Relaxed structures from a DFT study of these cases:
- tetrakis(ethylmethylamido)hafnium adsorbed on amorphous Si3N4 with 4.3 F and 4.3 NH per nm²
- the reaction Hf(NEtMe)4 → Hf(NEtMe)3* + NEtMe* (opening one of the surface's Si-N bonds; Hf(NEtMe)4 = tetrakis(ethylmethylamido)hafnium) on amorphous Si3N4 with 4.3 F and 4.3 NH per nm²
- the reaction N-H* + Hf(NEtMe)4 → N-Hf(NEtMe)3* + HNEtMe (Hf(NEtMe)4 = tetrakis(ethylmethylamido)hafnium) on amorphous Si3N4 with 4.3 F and 4.3 NH per nm²
- the reaction F* + Hf(NEtMe)4 → NEtMe* + HfF(NEtMe)3 (Hf(NEtMe)4 = tetrakis(ethylmethylamido)hafnium) on amorphous Si3N4 with 4.3 F and 4.3 NH per nm²

They can include metastable forms and reference structures, such as a clean host or a free molecule. Learned potentials proposed many of the starting structures, and made any amorphous part.

A slab (C12F5H50HfN45Si31), relaxed in r2SCAN+rVV10 with the first 39 atoms held:
144
Lattice="10.7284 0 0 0.5929 10.8538 0 0 0 32.5" pbc="T T F"
H 2.188 4.547 6
H 5.754 2.33 6.18
H 10.494 4.26 6.169
H 3.997 7.335 6.398
H 6.981 8.052 6.418
H 3.483 2.948 6.589
H 6.258 10.457 6.727
H 5.228 4.858 6.786
Si 1.007 4.578 6.898
H 1.956 8.568 7.009
H 10.335 1.802 7.178
N 3.734 6.919 7.282
Si 5.192 1.868 7.478
N 3.711 2.662 7.536
N 8.811 6.255 7.483
H 2.967 10.382 7.474
N 5.474 0.144 7.553
H 8.732 0.884 7.606
H 11.187 8.916 7.608
N 0.959 6.191 7.706
Si 7.428 7.49 7.714
N 8.138 0.096 7.828
Si 4.791 5.75 7.882
Si 2.231 7.385 7.867
N 10.335 8.554 8.019
N 1.193 3.546 8.276
Si 10.277 6.88 8.401
N 3.258 10.443 8.433
Si 10.619 2.415 8.501
N 6.178 6.616 8.522
Si 6.696 0.455 8.708
N 6.376 2.136 8.84
Si 2.89 3.427 8.774
Si 9.291 9.658 8.783
Si 8.696 4.95 8.914
N 7.897 8.588 8.904
N 9.094 3.269 8.985
N 3.942 4.813 9.137
N 2.371 7.853 9.543
Si 2.268 0.8 9.617
N 0.544 1.139 9.557
Si 3.483 9.263 9.64
Si 7.497 3.03 9.815
N 9.794 5.958 9.792
N 7.268 4.737 9.884
N 3.083 2.271 10.005
N 4.981 8.644 10.045
Si 6.641 8.916 10.037
Si 6.417 6.196 10.213
N 7.101 10.531 10.342
N 9.641 10.522 10.311
Si 3.921 5.1 10.828
N 3.427 10.567 10.81
Si 10.526 0.258 10.887
Si 1.951 7.074 11.11
N 7.063 7.574 11.066
N 5.007 6.296 11.244
N 2.293 5.343 11.284
N 7.793 2.437 11.413
Si 10.017 5.752 11.459
Si 8.423 10.345 11.517
Si 3.654 2.458 11.635
N 4.64 3.806 11.639
N 0.964 9.679 11.602
N 11.093 7.057 11.748
Si 4.68 7.948 11.65
N 10.495 4.112 11.841
N 3.017 7.999 12.145
N 4.744 1.268 12.219
Si 9.422 2.739 12.231
N 10.484 1.358 12.251
Si 4.377 10.705 12.27
Si 1.429 4.248 12.352
Si 10.636 8.577 12.432
N 8.957 8.87 12.363
Si 6.464 1.738 12.476
H 4.997 4.09 12.544
N 8.694 6.014 12.525
Si 7.944 7.517 12.484
N 2.207 2.715 12.577
N 5.259 9.263 12.654
N 7.364 0.377 12.897
Si 2.127 9.372 12.852
Si 1.268 1.4 13.21
N 2.927 10.85 13.309
H 8.743 5.498 13.396
F 6.305 2.815 13.644
F 8.976 3.017 13.734
H 5.376 9.098 13.656
F 1.403 4.945 13.791
F 7.055 7.584 13.833
H 7.849 10.679 13.754
N 0.851 8.814 13.868
H 5.253 6.297 14.605
H 0.937 8.143 14.617
F 0.789 1.77 14.672
H 7.057 5.1 14.803
H 3.732 7.165 14.755
H 6.155 1.115 15.248
H 9.546 4.988 15.249
H 8.485 0.853 15.269
C 4.603 6.803 15.319
H 9.797 10.126 15.416
H 7.462 3.736 15.825
C 7.456 4.825 15.782
H 3.359 9.814 15.776
N 7.738 10.172 15.805
H 5.69 10.681 15.842
H 10.994 6.855 15.926
C 9.067 10.795 15.884
C 6.076 0.297 15.975
C 8.848 5.379 16.009
H 4.228 6.039 16.02
N 8.883 6.829 16.048
N 5.309 7.869 16.007
H 2.487 8.33 16.189
Hf 7.347 8.193 16.271
H 6.76 5.192 16.545
C 10.176 7.272 16.536
H 10.268 8.362 16.519
C 3.177 9.084 16.569
H 6.078 0.775 16.966
H 9.234 4.979 16.964
C 4.475 8.453 17.06
C 8.939 0.296 17.293
H 9.929 0.754 17.25
H 2.671 9.598 17.39
H 10.362 6.941 17.57
H 5.054 9.221 17.581
H 8.264 1.009 17.772
H 4.236 7.691 17.821
H 9.583 10.26 17.925
N 7.473 8.256 18.31
H 8.309 6.354 18.48
H 6.941 10.274 18.547
H 5.872 6.031 18.827
C 7.756 7.065 19.1
C 7.11 9.379 19.147
C 6.511 6.367 19.648
H 6.197 9.203 19.733
H 8.419 7.331 19.938
H 7.913 9.617 19.861
H 6.787 5.496 20.246
H 5.921 7.032 20.281

A slab (C12F5H50HfN45Si31), relaxed in r2SCAN+rVV10 with the first 39 atoms held:
144
Lattice="10.7284 0 0 0.5929 10.8538 0 0 0 32.5" pbc="T T F"
H 2.188 4.547 6
H 5.754 2.33 6.18
H 10.494 4.26 6.169
H 3.997 7.335 6.398
H 6.981 8.052 6.418
H 3.483 2.948 6.589
H 6.258 10.457 6.727
H 5.228 4.858 6.786
Si 1.007 4.578 6.898
H 1.956 8.568 7.009
H 10.335 1.802 7.178
N 3.734 6.919 7.282
Si 5.192 1.868 7.478
N 3.711 2.662 7.536
N 8.811 6.255 7.483
H 2.967 10.382 7.474
N 5.474 0.144 7.553
H 8.732 0.884 7.606
H 11.187 8.916 7.608
N 0.959 6.191 7.706
Si 7.428 7.49 7.714
N 8.138 0.096 7.828
Si 4.791 5.75 7.882
Si 2.231 7.385 7.867
N 10.335 8.554 8.019
N 1.193 3.546 8.276
Si 10.277 6.88 8.401
N 3.258 10.443 8.433
Si 10.619 2.415 8.501
N 6.178 6.616 8.522
Si 6.696 0.455 8.708
N 6.376 2.136 8.84
Si 2.89 3.427 8.774
Si 9.291 9.658 8.783
Si 8.696 4.95 8.914
N 7.897 8.588 8.904
N 9.094 3.269 8.985
N 3.942 4.813 9.137
N 2.371 7.853 9.543
Si 2.269 0.801 9.617
N 0.546 1.14 9.558
Si 3.482 9.264 9.639
Si 7.496 3.031 9.816
N 9.794 5.959 9.793
N 7.269 4.737 9.884
N 3.085 2.272 10.005
N 4.979 8.644 10.037
Si 6.639 8.917 10.036
Si 6.418 6.197 10.211
N 7.103 10.531 10.342
N 9.645 10.522 10.31
Si 3.923 5.098 10.827
N 3.427 10.568 10.81
Si 10.53 0.255 10.889
Si 1.953 7.072 11.112
N 7.06 7.577 11.064
N 5.006 6.296 11.235
N 2.296 5.341 11.287
N 7.791 2.439 11.417
Si 10.014 5.751 11.462
Si 8.426 10.341 11.513
Si 3.657 2.459 11.635
N 4.646 3.805 11.64
Si 4.683 7.945 11.644
N 0.966 9.677 11.609
N 10.494 4.11 11.835
N 11.094 7.054 11.75
N 4.746 1.272 12.222
Si 9.425 2.738 12.23
N 3.022 7.996 12.15
N 10.485 1.356 12.253
Si 4.378 10.707 12.267
Si 1.427 4.245 12.351
Si 10.637 8.574 12.434
N 8.958 8.868 12.361
Si 6.464 1.748 12.484
H 4.99 4.098 12.549
N 8.693 6.019 12.529
Si 7.933 7.52 12.489
N 2.208 2.712 12.574
N 5.269 9.269 12.629
N 7.371 0.384 12.894
Si 2.129 9.366 12.859
Si 1.271 1.398 13.212
N 2.93 10.846 13.314
H 8.656 5.442 13.36
H 5.431 9.093 13.617
F 6.314 2.8 13.674
F 8.978 3.026 13.73
H 7.856 10.694 13.743
F 1.391 4.934 13.793
F 7.059 7.607 13.831
N 0.851 8.809 13.875
H 4.406 5.659 14.014
H 0.948 8.134 14.62
F 0.795 1.773 14.674
H 6.052 5.499 14.673
C 5.011 5.694 14.936
H 2.848 6.964 15.053
H 5.87 0.938 15.243
H 9.864 6.442 15.175
H 9.258 8.098 15.29
H 9.486 10.397 15.258
H 5.072 10.706 15.319
H 8.125 1.092 15.65
H 4.666 4.86 15.569
N 4.863 6.98 15.6
H 3.346 9.337 15.651
H 7.852 4.039 15.837
C 5.379 0.168 15.85
C 3.462 7.187 15.942
C 9.413 7.176 15.861
H 9.586 4.338 15.998
C 8.507 0.16 16.074
N 6.829 9.891 16.14
N 8.171 6.727 16.447
C 3.16 8.593 16.431
C 8.647 4.273 16.549
Hf 6.486 7.899 16.496
H 10.175 7.399 16.629
H 9.355 0.423 16.711
H 3.141 6.456 16.704
H 2.113 8.686 16.727
H 5.048 0.672 16.773
C 8.033 10.281 16.882
H 8.739 3.433 17.242
C 8.333 5.561 17.304
H 3.773 8.845 17.301
H 8.489 9.372 17.315
H 7.156 0.051 17.745
H 7.408 5.418 17.874
H 9.123 5.751 18.051
H 5.133 5.939 18.212
N 5.871 7.894 18.433
H 6.1 9.923 18.825
C 5.269 6.698 18.99
H 4.275 6.914 19.41
C 5.913 8.996 19.377
H 5.871 6.24 19.787
H 4.923 9.113 19.848
H 7.964 8.755 20.021
C 6.971 8.843 20.467
H 6.795 7.953 21.073
H 6.967 9.706 21.136

A slab (C12F5H50HfN45Si31), relaxed in r2SCAN+rVV10 with the first 39 atoms held:
144
Lattice="10.7284 0 0 0.5929 10.8538 0 0 0 32.5" pbc="T T F"
H 2.188 4.547 6
H 5.754 2.33 6.18
H 10.494 4.26 6.169
H 3.997 7.335 6.398
H 6.981 8.052 6.418
H 3.483 2.948 6.589
H 6.258 10.457 6.727
H 5.228 4.858 6.786
Si 1.007 4.578 6.898
H 1.956 8.568 7.009
H 10.335 1.802 7.178
N 3.734 6.919 7.282
Si 5.192 1.868 7.478
N 3.711 2.662 7.536
N 8.811 6.255 7.483
H 2.967 10.382 7.474
N 5.474 0.144 7.553
H 8.732 0.884 7.606
H 11.187 8.916 7.608
N 0.959 6.191 7.706
Si 7.428 7.49 7.714
N 8.138 0.096 7.828
Si 4.791 5.75 7.882
Si 2.231 7.385 7.867
N 10.335 8.554 8.019
N 1.193 3.546 8.276
Si 10.277 6.88 8.401
N 3.258 10.443 8.433
Si 10.619 2.415 8.501
N 6.178 6.616 8.522
Si 6.696 0.455 8.708
N 6.376 2.136 8.84
Si 2.89 3.427 8.774
Si 9.291 9.658 8.783
Si 8.696 4.95 8.914
N 7.897 8.588 8.904
N 9.094 3.269 8.985
N 3.942 4.813 9.137
N 2.371 7.853 9.543
Si 2.269 0.801 9.618
N 0.545 1.141 9.563
Si 3.48 9.264 9.64
Si 7.495 3.033 9.817
N 9.794 5.959 9.793
N 7.268 4.739 9.881
N 3.087 2.271 10.005
N 4.978 8.645 10.035
Si 6.637 8.918 10.034
Si 6.419 6.198 10.21
N 7.104 10.531 10.343
N 9.647 10.516 10.31
Si 3.924 5.096 10.827
N 3.426 10.568 10.813
Si 10.528 0.256 10.893
Si 1.954 7.071 11.11
N 7.056 7.58 11.064
N 5.006 6.295 11.232
N 2.297 5.34 11.286
N 7.786 2.452 11.423
Si 10.012 5.75 11.462
Si 8.428 10.328 11.509
Si 3.658 2.458 11.635
N 4.646 3.805 11.645
Si 4.687 7.944 11.642
N 0.961 9.68 11.621
N 11.094 7.052 11.749
N 10.494 4.11 11.838
N 3.023 7.998 12.145
N 4.747 1.27 12.225
Si 9.422 2.743 12.238
N 10.481 1.359 12.257
Si 1.428 4.245 12.349
Si 4.375 10.707 12.274
Si 10.637 8.567 12.439
N 8.958 8.86 12.366
Si 6.466 1.745 12.487
N 8.687 6.013 12.521
Si 7.925 7.513 12.493
N 2.207 2.709 12.571
H 4.986 4.1 12.555
N 5.266 9.269 12.629
N 7.377 0.379 12.879
Si 2.129 9.363 12.864
Si 1.269 1.398 13.213
N 2.927 10.843 13.321
H 8.641 5.438 13.354
H 5.492 9.109 13.606
F 6.322 2.764 13.702
F 8.98 3.036 13.74
F 1.399 4.936 13.79
F 7.043 7.591 13.822
H 7.974 10.744 13.762
N 0.854 8.791 13.881
H 3.98 6.018 14.001
H 5.649 5.493 14.263
H 0.958 8.095 14.606
F 0.795 1.781 14.673
H 3.92 3.667 14.663
C 4.7 5.698 14.773
H 9.98 6.183 15.116
H 5.703 0.192 15.218
H 9.249 7.797 15.241
H 9.277 10.036 15.218
H 3.168 7.933 15.336
C 4.193 4.408 15.419
H 7.948 0.734 15.689
N 4.913 6.79 15.709
C 9.469 6.881 15.798
H 4.974 10.017 15.777
H 3.302 4.585 16.023
H 4.965 3.965 16.051
C 5.932 10.454 16.073
C 9.005 10.673 16.064
H 8.962 4.34 16.167
C 3.675 7.401 16.158
N 8.248 6.308 16.33
H 9.345 0.118 16.55
N 6.854 9.423 16.495
H 2.959 6.677 16.572
H 10.202 7.153 16.575
Hf 6.567 7.418 16.736
H 5.135 0.322 16.88
C 8.46 4.984 16.906
H 3.87 8.137 16.948
H 7.484 4.522 17.087
C 8.099 9.944 17.05
H 8.66 9.101 17.486
H 5.491 5.135 17.893
H 7.878 10.62 17.89
H 10.276 5.341 18.056
C 9.257 4.984 18.208
H 9.321 3.975 18.622
N 6.024 7.029 18.674
C 5.533 5.669 18.846
H 8.772 5.632 18.943
H 5.95 9.742 19.1
H 4.511 5.661 19.255
H 6.167 5.084 19.53
H 7.518 9.163 19.677
C 5.908 7.745 19.927
C 6.445 9.16 19.88
H 4.849 7.767 20.24
H 6.435 7.188 20.72
H 6.284 9.658 20.836

A slab (C12F5H50HfN45Si31), relaxed in r2SCAN+rVV10 with the first 39 atoms held:
144
Lattice="10.7284 0 0 0.5929 10.8538 0 0 0 32.5" pbc="T T F"
H 2.188 4.547 6
H 5.754 2.33 6.18
H 10.494 4.26 6.169
H 3.997 7.335 6.398
H 6.981 8.052 6.418
H 3.483 2.948 6.589
H 6.258 10.457 6.727
H 5.228 4.858 6.786
Si 1.007 4.578 6.898
H 1.956 8.568 7.009
H 10.335 1.802 7.178
N 3.734 6.919 7.282
Si 5.192 1.868 7.478
N 3.711 2.662 7.536
N 8.811 6.255 7.483
H 2.967 10.382 7.474
N 5.474 0.144 7.553
H 8.732 0.884 7.606
H 11.187 8.916 7.608
N 0.959 6.191 7.706
Si 7.428 7.49 7.714
N 8.138 0.096 7.828
Si 4.791 5.75 7.882
Si 2.231 7.385 7.867
N 10.335 8.554 8.019
N 1.193 3.546 8.276
Si 10.277 6.88 8.401
N 3.258 10.443 8.433
Si 10.619 2.415 8.501
N 6.178 6.616 8.522
Si 6.696 0.455 8.708
N 6.376 2.136 8.84
Si 2.89 3.427 8.774
Si 9.291 9.658 8.783
Si 8.696 4.95 8.914
N 7.897 8.588 8.904
N 9.094 3.269 8.985
N 3.942 4.813 9.137
N 2.371 7.853 9.543
Si 2.27 0.801 9.617
N 0.545 1.141 9.558
Si 3.482 9.263 9.637
Si 7.495 3.032 9.816
N 9.794 5.96 9.796
N 7.268 4.738 9.88
N 3.086 2.272 10.005
N 4.979 8.64 10.03
Si 6.637 8.916 10.034
Si 6.418 6.197 10.21
N 7.102 10.531 10.343
N 9.643 10.519 10.31
Si 3.922 5.099 10.827
N 3.429 10.567 10.809
Si 10.527 0.257 10.886
Si 1.952 7.075 11.113
N 7.06 7.576 11.062
N 5.006 6.296 11.234
N 2.295 5.343 11.286
N 7.786 2.45 11.421
Si 10.012 5.753 11.466
Si 8.425 10.331 11.51
Si 3.658 2.46 11.635
N 4.644 3.808 11.647
Si 4.684 7.945 11.639
N 0.967 9.675 11.594
N 10.494 4.112 11.844
N 11.094 7.055 11.759
N 3.023 7.999 12.149
N 4.75 1.272 12.218
Si 9.421 2.74 12.236
N 10.482 1.357 12.252
Si 1.43 4.246 12.349
Si 4.38 10.71 12.266
Si 10.636 8.58 12.434
N 8.953 8.863 12.367
Si 6.466 1.744 12.485
N 8.689 6.013 12.531
Si 7.925 7.512 12.493
N 2.208 2.713 12.573
H 4.978 4.102 12.559
N 5.272 9.272 12.617
Si 2.13 9.377 12.848
N 7.377 0.38 12.883
Si 1.271 1.4 13.211
N 2.933 10.851 13.311
H 8.676 5.475 13.391
H 5.524 9.129 13.588
F 6.309 2.765 13.698
F 8.971 3.019 13.738
F 1.408 4.933 13.794
F 7.023 7.572 13.818
H 7.963 10.736 13.762
N 0.849 8.843 13.867
H 4.218 5.981 14.117
H 5.872 5.391 14.342
H 0.948 8.2 14.637
F 0.792 1.781 14.67
C 4.933 5.596 14.861
H 10.308 6.453 14.884
H 5.655 0.11 15.184
H 4.535 4.633 15.223
H 2.455 6.807 15.221
H 9.461 10.27 15.299
H 9.531 7.956 15.421
H 7.867 0.823 15.72
H 7.142 3.854 15.719
H 9.549 4.377 15.694
C 9.783 6.934 15.726
H 3.166 8.375 15.658
H 5.079 9.72 15.651
N 5.152 6.524 15.952
C 5.974 10.254 15.983
N 8.596 6.202 16.107
C 2.826 7.412 16.051
C 9.024 10.834 16.128
N 7.021 9.32 16.325
C 8.918 4.83 16.472
H 10.515 7.006 16.548
Hf 6.928 7.287 16.622
H 9.259 0.403 16.703
C 7.676 3.977 16.661
H 1.993 7.6 16.734
H 5.085 0.02 16.846
C 3.965 6.706 16.775
H 7.949 2.985 17.026
C 8.149 9.946 17.007
H 3.607 5.732 17.149
H 6.986 4.415 17.39
H 9.53 4.816 17.391
H 8.777 9.153 17.443
H 4.238 7.29 17.661
H 7.784 10.536 17.866
N 6.827 7.24 18.657
H 5.775 9.056 18.718
H 8.127 5.64 18.947
C 6.098 8.257 19.391
H 5.799 4.814 19.463
C 7.425 6.244 19.53
H 5.198 7.868 19.888
C 6.416 5.319 20.21
H 6.727 8.714 20.169
H 8.027 6.748 20.304
H 6.929 4.559 20.804
H 5.753 5.869 20.878

A slab (C12F5H50HfN45Si31), relaxed in r2SCAN+rVV10 with the first 39 atoms held:
144
Lattice="10.7284 0 0 0.5929 10.8538 0 0 0 32.5" pbc="T T F"
H 2.188 4.547 6
H 5.754 2.33 6.18
H 10.494 4.26 6.169
H 3.997 7.335 6.398
H 6.981 8.052 6.418
H 3.483 2.948 6.589
H 6.258 10.457 6.727
H 5.228 4.858 6.786
Si 1.007 4.578 6.898
H 1.956 8.568 7.009
H 10.335 1.802 7.178
N 3.734 6.919 7.282
Si 5.192 1.868 7.478
N 3.711 2.662 7.536
N 8.811 6.255 7.483
H 2.967 10.382 7.474
N 5.474 0.144 7.553
H 8.732 0.884 7.606
H 11.187 8.916 7.608
N 0.959 6.191 7.706
Si 7.428 7.49 7.714
N 8.138 0.096 7.828
Si 4.791 5.75 7.882
Si 2.231 7.385 7.867
N 10.335 8.554 8.019
N 1.193 3.546 8.276
Si 10.277 6.88 8.401
N 3.258 10.443 8.433
Si 10.619 2.415 8.501
N 6.178 6.616 8.522
Si 6.696 0.455 8.708
N 6.376 2.136 8.84
Si 2.89 3.427 8.774
Si 9.291 9.658 8.783
Si 8.696 4.95 8.914
N 7.897 8.588 8.904
N 9.094 3.269 8.985
N 3.942 4.813 9.137
N 2.371 7.853 9.543
Si 2.268 0.8 9.616
N 0.543 1.138 9.56
Si 3.481 9.263 9.64
Si 7.495 3.033 9.816
N 9.793 5.961 9.792
N 7.269 4.739 9.883
N 3.088 2.27 10.001
N 4.981 8.644 10.035
Si 6.641 8.916 10.04
Si 6.42 6.199 10.213
N 7.106 10.531 10.349
N 9.645 10.511 10.314
Si 3.925 5.098 10.827
N 3.429 10.571 10.809
Si 10.53 0.247 10.891
Si 1.952 7.077 11.111
N 7.061 7.578 11.071
N 5.008 6.294 11.241
N 2.298 5.343 11.287
N 7.787 2.448 11.419
Si 10.016 5.753 11.46
Si 8.429 10.325 11.518
Si 3.664 2.457 11.629
N 4.653 3.802 11.631
Si 4.685 7.945 11.641
N 0.965 9.669 11.609
N 10.493 4.105 11.815
N 11.095 7.055 11.752
N 3.024 8.005 12.138
N 4.751 1.27 12.224
Si 9.424 2.741 12.228
N 10.482 1.355 12.253
Si 1.423 4.237 12.329
Si 4.374 10.709 12.268
N 8.953 8.858 12.381
Si 6.469 1.747 12.488
H 5.016 4.09 12.533
N 8.7 6.016 12.531
Si 7.92 7.508 12.511
Si 10.637 8.571 12.451
N 2.212 2.709 12.563
N 5.27 9.274 12.625
N 7.385 0.385 12.891
Si 2.127 9.364 12.865
Si 1.271 1.399 13.203
H 8.637 5.405 13.335
N 2.928 10.847 13.314
H 5.485 9.123 13.604
F 6.317 2.778 13.692
F 8.988 3.048 13.73
F 1.367 4.911 13.777
F 7.039 7.556 13.846
H 8 10.762 13.779
N 0.857 8.812 13.879
H 4.156 4.578 14.396
H 4.405 7.098 14.436
F 0.799 1.791 14.663
H 2.78 6.519 14.747
H 0.889 8.252 14.731
H 10.228 6.323 15.224
C 3.784 6.563 15.176
C 4.328 5.141 15.317
H 5.399 5.124 15.524
H 9.523 8.742 15.625
H 3.12 1.217 15.955
H 3.814 4.607 16.12
H 2.111 10.202 16.089
H 5.621 8.269 16.172
H 10.916 4.245 16.292
H 1.59 5.289 16.287
C 10.424 6.352 16.313
N 3.733 7.322 16.409
C 9.997 8.689 16.619
H 4.512 10.629 16.608
C 0.581 5.178 16.697
N 11.001 7.639 16.679
C 3.156 0.532 16.805
H 9.441 6.234 16.797
H 10.441 9.666 16.822
C 5.048 7.684 16.91
C 2.389 10.725 17.017
H 1.028 0.649 17.152
H 5.66 6.81 17.173
H 9.193 8.517 17.35
Hf 2.134 7.844 17.576
H 3.463 1.105 17.682
H 0.657 5.084 17.783
H 4.958 8.299 17.813
N 2.338 9.779 18.126
H 4.033 5.782 18.901
N 2.271 6.794 19.304
C 2.472 10.391 19.429
H 1.126 0.326 19.578
H 3.458 10.848 19.589
C 3.329 5.899 19.732
H 11.057 7.441 19.775
H 2.912 4.897 19.929
C 1.129 6.821 20.197
H 2.332 9.64 20.208
H 0.712 5.814 20.355
H 4.524 7.364 20.783
C 4.089 6.378 20.965
H 4.897 5.686 21.213
H 1.367 7.238 21.184
H 3.438 6.451 21.838

A slab (C12F5H50HfN45Si31), relaxed in r2SCAN+rVV10 with the first 39 atoms held:
144
Lattice="10.7284 0 0 0.5929 10.8538 0 0 0 32.5" pbc="T T F"
H 2.188 4.547 6
H 5.754 2.33 6.18
H 10.494 4.26 6.169
H 3.997 7.335 6.398
H 6.981 8.052 6.418
H 3.483 2.948 6.589
H 6.258 10.457 6.727
H 5.228 4.858 6.786
Si 1.007 4.578 6.898
H 1.956 8.568 7.009
H 10.335 1.802 7.178
N 3.734 6.919 7.282
Si 5.192 1.868 7.478
N 3.711 2.662 7.536
N 8.811 6.255 7.483
H 2.967 10.382 7.474
N 5.474 0.144 7.553
H 8.732 0.884 7.606
H 11.187 8.916 7.608
N 0.959 6.191 7.706
Si 7.428 7.49 7.714
N 8.138 0.096 7.828
Si 4.791 5.75 7.882
Si 2.231 7.385 7.867
N 10.335 8.554 8.019
N 1.193 3.546 8.276
Si 10.277 6.88 8.401
N 3.258 10.443 8.433
Si 10.619 2.415 8.501
N 6.178 6.616 8.522
Si 6.696 0.455 8.708
N 6.376 2.136 8.84
Si 2.89 3.427 8.774
Si 9.291 9.658 8.783
Si 8.696 4.95 8.914
N 7.897 8.588 8.904
N 9.094 3.269 8.985
N 3.942 4.813 9.137
N 2.371 7.853 9.543
Si 2.266 0.798 9.617
N 0.542 1.136 9.562
Si 3.484 9.262 9.638
Si 7.496 3.035 9.81
N 9.794 5.96 9.791
N 7.268 4.741 9.879
N 3.09 2.267 9.997
N 4.98 8.639 10.03
Si 6.64 8.919 10.039
Si 6.42 6.2 10.211
N 9.644 10.499 10.318
N 7.106 10.533 10.351
Si 3.924 5.096 10.828
N 3.426 10.566 10.811
Si 10.524 0.246 10.892
Si 1.955 7.071 11.111
N 7.056 7.581 11.073
N 5.009 6.291 11.238
N 2.295 5.339 11.284
N 7.788 2.457 11.41
Si 10.013 5.751 11.457
Si 8.426 10.315 11.529
Si 3.654 2.456 11.627
N 4.641 3.804 11.647
Si 4.691 7.942 11.641
N 0.962 9.673 11.627
N 11.097 7.049 11.75
N 10.488 4.105 11.823
N 3.028 7.995 12.147
N 4.744 1.274 12.223
Si 9.419 2.737 12.221
N 10.475 1.35 12.254
Si 1.419 4.238 12.333
Si 4.376 10.708 12.269
Si 10.639 8.561 12.449
N 8.959 8.851 12.386
Si 6.465 1.746 12.468
N 2.195 2.703 12.546
N 8.698 6.014 12.527
Si 7.92 7.506 12.51
H 4.963 4.094 12.565
N 5.269 9.273 12.617
N 7.345 0.37 12.877
Si 2.133 9.358 12.866
Si 1.268 1.394 13.201
H 8.654 5.417 13.343
N 2.928 10.843 13.316
H 5.58 9.148 13.573
F 6.337 2.792 13.669
F 8.979 3.014 13.726
H 7.499 0.084 13.836
F 1.38 4.913 13.784
F 7.031 7.547 13.839
N 0.865 8.781 13.886
H 5.403 5.413 14.398
H 0.967 8.096 14.622
F 0.815 1.79 14.665
H 3.644 5.369 14.654
H 3.381 3.139 14.801
H 7.456 4.869 15.114
C 4.602 5.619 15.114
H 9.75 10.763 15.074
H 5.499 10.804 15.239
H 9.201 5.05 15.334
H 4.604 6.696 15.308
H 7.699 9.561 15.356
H 9.342 1.491 15.832
H 3.726 1.727 15.79
C 3.671 2.817 15.808
C 8.855 0.523 15.939
C 8.242 4.982 15.869
N 7.408 0.679 16.033
N 4.922 3.397 16.245
H 5.397 9.335 16.229
C 7.368 10.235 16.168
C 5.854 10.325 16.158
C 4.825 4.84 16.413
H 8.075 5.952 16.37
H 2.842 3.094 16.478
Hf 6.694 2.511 16.741
H 10.919 4.674 16.675
H 9.275 0.02 16.826
N 8.211 3.875 16.798
H 10.827 2.927 16.872
H 5.742 5.206 16.892
H 4.898 0.061 17.005
H 4.003 5.077 17.109
H 7.697 9.736 17.098
C 10.654 3.879 17.374
C 9.207 3.992 17.852
H 0.608 3.949 18.225
H 9.077 4.953 18.382
H 9.015 3.209 18.592
H 7.946 0.654 18.712
N 6.371 2.043 18.688
H 4.59 3.087 18.934
C 7.242 1.128 19.401
C 5.393 2.682 19.557
H 6.393 4.587 19.769
H 6.667 0.328 19.89
H 7.837 1.623 20.181
H 4.935 1.925 20.213
C 5.976 3.807 20.411
H 5.207 4.255 21.044
H 6.774 3.446 21.062
